{"formula": "ferroelectric LiTaO3", "sg": "R3c", "lab value": "smallest direct gap = 4.9 eV (298 K)", "xc": "HSE06@PBE", "calculated smallest valence-to-conduction band gap at the same k-point [eV]": 5.676}